According to r²SCAN+rVV10, La2IrBr (space group R-3m) has a formation energy per atom of -1.37 eV/atom.
At the r2SCAN level, Ni3InAs (space group Pbcm, orthorhombic) shows a formation energy per atom of -0.21 eV/atom.
At the r2SCAN level, Au2ZrGe (space group P4/mmm, tetragonal) shows a formation energy per atom of -0.42 eV/atom.
According to r²SCAN+U, Eu4NiRe2O12 (space group R3m, rhombohedral) has a formation energy per atom of -2.51 eV/atom.
According to r2SCAN, Ti5Fe4Ga (space group P4/mmm) has a formation energy per atom of -0.28 eV/atom.
According to r2SCAN, La6PtIn3 (space group Pnnm, orthorhombic) has a formation energy per atom of -0.62 eV/atom.
At the r2SCAN level, Zr4PtGa (space group I422, tetragonal) shows a formation energy per atom of -0.65 eV/atom.
According to r2SCAN, RaCrTeO6 (space group C2, monoclinic) has a formation energy per atom of -2.02 eV/atom.
At the r2SCAN level, Ba2Pd6BAs (space group R-3m, rhombohedral) shows a formation energy per atom of -0.62 eV/atom.
According to r2SCAN, HfZr2Ru5Si2 (space group P4/mbm) has a formation energy per atom of -0.83 eV/atom.
At the r2SCAN level, CaAl2Si2 (space group I4/mmm, tetragonal) shows a formation energy per atom of -0.24 eV/atom.
At the r2SCAN level, Sr2Au3Ga4Ge (space group P-4m2, tetragonal) shows a formation energy per atom of -0.59 eV/atom.